Simulation summary

1. Cs$_2$RbTe$_3$(112) surface (space group C2/m): r2SCAN surface energy per unit area 0.10 J/m^2
2. CaY$_2$O$_2$ (space group I4/mmm): PBEsol shear modulus μ 23 GPa, modulus of elasticity in tension 59 GPa
3. melilite-type Ba$_2$CoSi$_2$O$_7$: HSE06, on the structure from r2SCAN+U ε$_∞$ 2.88
4. Cd$_3$BeTe$_4$ (space group I$\bar{4}$2m): r2SCAN0 volume per atom 31.1 Å³ per atom